Simulation summary

| crystal | space group | case | theory | remark | result |
|---|---|---|---|---|---|
| HfScAg8 | P4/m, no. 83 | - | OFR2 | - | formation energy per atom -0.12 eV per atom |
| AlIn3P3Sb | Pm, no. 6 | - | PBEsol | - | calculated minimum direct band gap 0.209 eV |
| Bi2Sb4O8S | P-1 | - | PBEsol | - | ε_s 36.8 |
| beta-MoGe2 | I4/mmm, no. 139 | uniaxial strain ∥ [100]: -3.6%, transverse dimensions constant | MS-PBEl | - | DOS within ~0.2 eV of E_F 0.214 states/eV per atom; mean Fermi velocity ⟨v_F⟩ 4.132 10⁵ m/s; E_strained − E_unstrained 20.59 meV per atom; uniaxial tensile stress (negative in compression) -12.19 GPa |
| FeSi-type PtAl | - | uniaxially strained by +3.6% along [111] | HSE06 | - | DOS within ~0.2 eV of E_F 0.159 states/eV per atom; E_strained − E_unstrained 12.16 meV per atom; uniaxial tensile stress (negative in compression) 7.375 GPa |
| MgCdZn2Te4 | R3m, no. 160 | - | r2SCAN | - | electron effective mass m* 0.12 m0 |
| AgGaI4 | I-4, no. 82 | - | r2SCAN | without LO-TO splitting | highest Γ-point phonon frequency 213 cm^-1 |
| MgInBr3 | Pm-3m, no. 221 | - | PBEsol | - | ε_∞ (isotropic average) 4.699; direction-averaged n(0) 2.168; signed birefringence (n_ε − n_ω) 0.000 |
| LaLuV2O8 | I-4m2, no. 119 | in the unit cell of LuInV2O8 | PBEsol | without LO-TO splitting | highest Γ-point phonon frequency 986 cm^-1 |
| LiVS3 | Cm, no. 8 | - | PBEsol | - | electron effective mass m* 1.51 m0 |
| PtAg3 | Pm-3m, no. 221 | uniaxially strained by +3% along [111] | HSEsol | doubtful | mean Fermi velocity ⟨v_F⟩ 10.92 10⁵ m/s |
| Ag5Al | P4/mmm, no. 123 | uniaxially strained by +1.5% along [100] | HSE06 | - | lowest ω_opt(Γ) (< 0 if imaginary) 57.04 cm^-1 |
| NiCo3 | Pmmm | - | EAM (force field) | - | lowest ω_opt(Γ) (< 0 if imaginary) 127.5 cm^-1 |
| WCuAl2 | I4/mmm, no. 139 | - | HSE06 | - | average volume per atom 14.3 Å^3/atom |
| PdCuIn4 | I422, no. 97 | - | PET-OMat-S (machine-learned potential) | - | lowest ω_opt(Γ) (< 0 if imaginary) 62.53 cm^-1 |
| Fr2KYI6 | Fm-3m | - | r2SCAN+SOC | - | calculated VBM–CBM gap 3.52 eV |